Calculated properties

DFT (r2SCAN) run on a-In–Ga–Zn–O with cation ratio In:Ga:Zn = 1:3:2, Ga atom (bonded to 4 O; 2.60 Å from the defect) at an O vacancy (charge +2; the missing O was bonded to 2 Ga and 1 Zn; nearest metals Ga at 1.9 Å, Zn at 2.6 Å, Ga at 2.6 Å, Ga at 3.3 Å and Zn at 3.4 Å) (remark: such values missed their lab check; a learned potential made the glass) finished: quadrupole coupling C_Q of ⁷¹Ga = 37.2 MHz, field-gradient asymmetry η = 0.81
hybrid DFT (HSE06) run on N dangling bond back-bonded to two Si with F added, near the interface of Si3N4 with the polar faces of GaN, 2.7 Å from the Ga-face GaN (0001) interface (interface 1) into the amorphous Si3N4 (remark: one site in one model; the site was built around H, so may be tight; a lower structure may be missing; the passivant doesn't stay bonded at the defect; the defect moves or rebonds away from this site; not checked against measurements) finished: passivation reaction energy (negative if exothermic) exchanging atoms with F2 molecules (Fermi level at mid-gap of GaN) = -1.33 eV, passivation reaction energy (negative if exothermic) from HF, releasing 1/2 H2 (Fermi level at mid-gap of GaN) = 1.58 eV